First-principles data

N absorbed interstitially just under the (111) surface of Cu, N adlayer at 5.9 at./nm² (3 at./cell), most weakly held atom buried at its energetically preferred site no more than 2.15 Å down, rest of the layer still on the surface by rev-vdW-DF2 (remark: this atom moved to a lower site on the surface, so it may no longer be the most weakly bound; metastable, as a structure with a displaced host atom lies lower) -> lowest of the three vibrational frequencies of N (host atoms fixed) 335 cm⁻¹, N vibrational frequency (second highest of three modes, frozen lattice) 352 cm⁻¹, wavenumber ν̃ of the highest of three localised nitrogen vibrations in a static lattice 592 cm⁻¹
atomic nitrogen occupying a subsurface interstice of nickel/silicon-terminated NiSi(010), axes b < a < c, 1.7 N atoms/nm², most stable site up to 2.15 Å deep by rev-vdW-DF2 (remark: a host atom moved far off its site; metastable, as a structure with a displaced host atom lies lower) -> lowest of the three vibrational frequencies of N (host atoms fixed) 258 cm⁻¹, N vibrational frequency (second highest of three modes, frozen lattice) 423 cm⁻¹, wavenumber ν̃ of the highest of three localised nitrogen vibrations in a static lattice 769 cm⁻¹